Computed values

HSE06 run on monoclinic HfO2, indium at the hafnium position neighboring nitrogen at the oxygen position (In_Hf–N_O) finished: metastable (2+/3+) triple donor level above the valence band = 1.64 eV, metastable (2+/3+) triple donor level below the conduction band = 4.05 eV, metastable (+/2+) double donor level above the valence band = 1.56 eV, metastable (+/2+) double donor level below the conduction band = 4.12 eV, metastable (0/+) donor level above the valence band = 2.23 eV, metastable (0/+) donor level below the conduction band = 3.45 eV